Formula & Case & Functional & Remark & Result \\
\hline
gas-phase reaction MoO2Br2 + cyclo[OSiH2OSiH2OSiH2] → MoO2(OSiH2OSiH2OSiH2Br)Br & second reactant: a molecular model of a siloxane ring of three Si; surface modeled: silica & r²SCAN-D4//ωB97X-D3(BJ) & not checked against measurements & Δ‡H at 298 K (singlet PES, referenced to separated reactants) 87.1 kJ mol⁻¹ \\
monoclinic HfO$_{2}$ & As at the O position, charge 0, spin 1/2, on the O site with 3 Hf at a mean 2.08 Å, about C1 symmetry, nucleus: O with 3 Hf at 2.02 to 2.27 Å, 2.64 Å from the atom with the most spin & HSE & this charge is never the stable one & net p-electron spin within the atom's projector augmented-wave sphere 0.054 electrons \\
Hf/C co-substituted wurtzite Al$_{0.75}$Sc$_{0.25}$N (2.08% of cation sites Hf, 2.08% of anion sites C) & zero pressure, one Al$_{35}$Sc$_{12}$HfCN$_{47}$ SQS & HSE & - & static dielectric constant in the c-plane, strain-clamped 9.03; static relative permittivity ε$_{r}$ along c at constant strain 12.70 \\
e + ScF$_{3}$ → F + ScF$_{2}$+ + 2e (dissociative ionization, gas phase) & - & PBE0-D3(BJ)//ωB97X-D3(BJ) & not checked against measurements & thermochemical threshold at 0 K 13.66 eV \\
amorphous SiO$_{2}$ film surface with an areal OH density of 4.1/nm² & inhibitor layer of ethanol (bound by EtOH + OH* → C2H5O* + H2O), slab cell with a surface area of 1.45 nm² & r²SCAN+rVV10 & this method missed its lab check on layers' densities and losses; one patch of a glass that a learned potential made; the slab has a lower form; this layer may not form & θ$_{sat}$, until sites run out or further molecules gain over 0.5 eV less than the first 3.4 molecules per nm² \\
aqueous oxidation of the Si-Si bond of SiH-Si at a corner of a ten-atom cage cut from silicon and capped with H, as on a (111) face (a cluster model of silicon) by HO2⁻ & 3 extra explicit H2O, [etchant] = 1 M, multistep oxidation pathway & PBE0-D3(BJ)/SMD//B3LYP-D4 & this method missed its lab check & Gibbs free energy of association of the separated reactants into the reactant complex at 25 °C 36.3 kJ mol⁻¹; relative Gibbs energy of TS1 (Si-O formation, 25 °C, separated reactants taken as zero) 37.4 kJ mol⁻¹; free energy ΔG$_{int}$ at 25 °C of the reaction intermediate prior to bond scission relative to the free reactants 17.3 kJ mol⁻¹; ΔG(TS2) vs. separated reactants (Si–O forming, Si–Si and O–O breaking, 25 °C) 40.5 kJ mol⁻¹; free energy of the product complex with respect to the isolated reactants at 25 °C -438.1 kJ mol⁻¹ \\
reaction of the SiGe model cluster SiH$_{2}$(GeH$_{3}$)-GeH$_{3}$ with HF$_{2}$⁻ and NH$_{4}$⁺ in water that breaks the Si–Ge bond & 1 M pre-complexed etchant, +3 explicit H2O, associative route & ωB97M-V/SMD//B3LYP-D4 & this method missed its lab check; rough, as its top isn't a saddle; ωB97M-V's barriers for Ge and SiGe are far above those from measured etch rates & effective activation Gibbs energy at 25 °C (maximum rise above the lowest preceding minimum, reactants included) 85.8 kJ mol⁻¹; log10 of the Eyring rate constant per bond (s⁻¹) at 25 °C and 1 M preassociated etchant -2.2 \\
amorphous Al$_{2}$O$_{3}$ film surface with an areal OH density of 7.2/nm² & reaction Mo(CO)6 → Mo(CO)5* + CO at a full inhibitor layer of iodoethane (bound by EtI + H* → C2H5* + HI; 4.5 per nm²), slab cell with a surface area of 1.11 nm² & optB88-vdW//r²SCAN+rVV10 & not checked against measurements; one patch of a glass that a learned potential made; the slab has a lower form & reaction energy with the products still adsorbed, referenced to the separated reactants 1.31 eV; ΔE, separated reactants → separated products 1.33 eV \\
otherwise H-terminated Si(001)-(2×1) & reaction SiH2Cl* + H* → SiH2* + HCl(g) (elimination from an adsorbed fragment; the group's Cl leaves with the other site's H, and its Si atom bonds to that site) at the two atoms of one dimer (Si-SiH2Cl and Si-H), lateral cell area of 2.36 nm² & transition-state theory on RPBE//r²SCAN+rVV10 & not checked against measurements & log10 of the rate constant in s⁻¹ from the start of the path at 400 °C -4.8; log10 of the rate constant in s⁻¹ from the start of the path at 600 °C -0.7; log10 of the rate constant in s⁻¹ from the start of the path at 800 °C 1.9; log10 of the rate constant in s⁻¹ from the start of the path at 1000 °C 3.6 \\
reaction of aqueous OH⁻ with SiH$_{2}$(SiH$_{3}$)-Cl (a cluster model of Si after halogen etching) that breaks the Si-Cl bond & 3 more waters included explicitly, 1 mol dm⁻³ etchant, proceeds directly with no adduct & ωB97M-V/C-PCM//B3LYP-D4 & this method missed its lab check; the change with temperature is unreliable; rough, as its top isn't a saddle & common logarithm of the transition-state theory (TST) rate per bond per second in 1 molar etchant at 80 °C 6.7 \\
the gas-phase dissociation C2F3Br → C2F3 + Br & parent molecule: bromotrifluoroethylene & ωB97M-V//ωB97X-D3(BJ) & not checked against measurements & BDE at 0 K 3.48 eV \\
Ag in place of one Si atom 3.1 Å below the Si-terminated C54-TiSi2(111) surface & axes a < b < c & RPBE on rescaled rev-vdW-DF2 geometries & the same calculation in rev-vdW-DF2 missed its lab check on pure metals; the clean surface is partly reconstructed & E$_{f}$(Ag_Si) with respect to solid Ag and Si 1.73 eV; E$_{segr}$ from a like site at 4.4 Å depth to this site (negative if exothermic) -0.22 eV \\